We ran HISS on BaAg₄As₂ (001) (P4₂/mnm, No. 136) (4.3 Å film) and found that its computed band gap is 1.63 eV. We ran HISS on La₃Ni₃Ge₂ (001) (Cmcm, No. 63) (7.9 Å film) (remark: doubtful: it includes the strain energy of another functional's geometry) and found that its surface formation energy is 1.06 J m-2. We ran rVV10 on P substituting for Se in Ta2CrS5Se (Cm) (1 in 4) (remark: doubtful) and found that its substitution energy E_sub is 1.23 eV. When the neutral v_As defect in CsZn₄P₂As (P4/mmm, No. 123) (32-atom cell, from the pure elements) is calculated with r²SCAN (remark: doubtful), the defect formation energy is 2.11 eV. We ran PBEsol+SOC on the (100) surface of CeCo2Ge2 (I4/mmm) (4.0 Å film) and found that its net spin moment is 0.00 μB/atom. We ran r²SCAN on a neutral Ir-on-Sc antisite (14-fold site) in Sc3Ir2Cu (P4/mmm) (24-atom cell) and found that its density of electronic states g(E) within roughly 0.4 eV on either side of the Fermi level is 0.444 states/eV per atom. When Ti₆C₃S₂ (C2/m, No. 12) is calculated with MACE-MPA-0 (machine-learned potential), the E_form is -1.08 eV/atom. When V₄Pd (100) (Fmmm, No. 69) (7.7 Å film) is calculated with WC, the work function φ is 3.55 eV.